Simulation summary

1. monoclinic TaHf₂Se₄Te₂ [C2/m], nanosheet, 2 layers: r²SCAN+D3(BJ) work function 4.83 eV
2. Sc2AsTe [P63/mmc], (11-20) surface, 3.9 Å film: HSE06 work function 4.03 eV
3. monoclinic TiZr₂C₂ [C2/m], (010) face, 7.0 Å film: r²SCAN work function 3.68 eV
4. tetragonal Al₂Ru₃Mo [P4/mmm], (110) face, 6.3 Å film: GGA-PBEsol (remark: doubtful: this method may have relaxed the cell to another structure than the given one) work function 4.89 eV
5. In₄ZnCa, (110) surface slab, about 13 Å thick (on the ordered crystal's own axes), with Li for the outermost Ca: GAM work function 3.79 eV
6. Pd₅Mo, (10-10) surface slab, about 8 Å thick ({11-20} on the underlying hexagonal axes): WC work function 4.68 eV
7. hexagonal CoAuS₂ [P6₃/mmc], (11-20) face, 5.0 Å film: r²SCAN work function 5.48 eV
8. monoclinic Sn₃ZrSe₈ [P2/m], nanosheet, 1 layer: rVV10 work function 5.98 eV
9. hexagonal NiZrSi [P6₃mc], (11-20) face, 6.0 Å film: GGA-PBEsol (remark: doubtful: the cells may differ in a second way, such as a distortion that only some of them made, so their differences needn't come from the stated change) work function 4.35 eV
10. TiPtSi2 [Pmn21], (010) surface, 5.6 Å film: HSE06 work function 4.24 eV
11. orthorhombic AlPd₂ [Pnma], (100) face, 8.1 Å film: GGA-PBEsol work function 4.39 eV
12. hexagonal close-packed Sn, (0001) face, 21.3 Å film: MS0 work function 3.94 eV; vs expt.: Sn (β, I41/amd): work function 4.39 eV (photoelectric threshold)